Computed values

An ordered monolayer of the thiol C4H10S (R-SH → RS* + ½ H2, R = butyl) on clean Cu(100) (surface density 3.94 molecules per nm², 1 in each cell) was studied in BEEF-vdW on rev-vdW-DF2 geometries (remark: this kind of calculation missed its lab check; without the metal adatoms that real thiolates bind; such changes were mostly too negative), where its change in work function on coating equals -1.46 eV.
An ordered monolayer of the phosphonic acid C8H19O3P (R-PO(OH)2 → RPO3H* + ½ H2, R = octyl) on clean Mo(110) (surface density 4.09 molecules per nm², 2 in each cell) was studied in optB88-vdW on rev-vdW-DF2 geometries (remark: this kind of calculation missed its lab check; such changes were mostly too negative; noisy by about 0.05 eV), where its change in work function on coating equals -2.39 eV.